Computed values

interstitial H in amorphous In-Zn oxide (In:Zn = 1:2), Fermi level at the conduction band minimum, against ½H2
functional: DD-PBE0
remark: a learned potential made the glass; not checked against measurements
standard deviation over sites of the formation energy (charge +1): 0.22 eV

amorphous SiO$_{2}$ with a surface OH density of 4.1 nm⁻², band of the O-H stretch of hydrogen-bonded OH bonded to Si (the higher in wavenumber of 2 such; 2 modes per cell) at the reacting site after the step O-SiHCl2* + H2O → O-SiHCl(OH)* + HCl (earlier: SiHCl3 binds at O-H and loses Cl as HCl), 1.5 nm² cell
functional: PBEsol
remark: not checked against measurements; one small patch, and a learned potential made the glass; the product may have lower forms; rough, from few k-points
infrared intensity (per cell, summed over both in-plane directions): 2600 km/mol

Cl$_{2}$ adsorbate on the clean (0001) surface of cobalt, coverage 1.19 per nm², reacted: split into 2 × Cl (on Co), 1 Cl-Cl bond opened
functional: r²SCAN+rVV10
remark: this method missed its lab check
reactive adsorption energy from the gas (negative if exothermic): -5.26 eV

conversion of the ring species cyclo[C(CH$_{2}$CH$_{3}$)CH(O)CHCHCHCH]* to cyclo[C(CH$_{2}$CH$_{2}$)CH(O)CHCHCHCH]* with release of H* onto Ru(10$\bar{1}$5)
functional: RPBE//rev-vdW-DF2
activation barrier from the adsorbed reactant: 0.63 eV